| Formula | Symmetry | Case | Functional | Remark | σn(T = 300 K) for direct multiphonon capture of an electron at a defect of charge 0 [cm²] |
|---|---|---|---|---|---|
| monoclinic HfO2 | P21/c | P on O's site, on the O site with 3 Hf neighbours at a mean 2.08 Å, net spin 1 μB at charge 0 and 0 μB at charge -1 | r²SCAN + one-dimensional multiphonon theory with HSE06 coupling | one charge is never the lowest (negative U); such values missed their lab check badly, and real capture can be far faster | 1.1e-18 |